Calculations on the F penetration TS at ScSi(010) (Sc-terminated) (axes c < a < b, the most weakly bound atom of an adsorbed layer of 10.3 F atoms/nm² (6 per cell), with the others left on the surface, between its most stable site up to 2.15 Å deep and that 2.15 to 4.3 Å deep) with rev-vdW-DF2 (remark: a whole plane shifted sideways, so it may depend on the slab's size; the saddle leads to a state with a displaced host atom; the saddle leads to a state with another adatom moved) yield a height of F relative to the top atomic plane of the clean surface of -1.98 Å, a closest fluorine–silicon contact distance of 1.91 Å, a closest fluorine–scandium contact distance of 2.11 Å, a minimum separation between this F and the remaining F adatoms of 4.15 Å and a net charge on fluorine (Bader partitioning) of -0.94 e.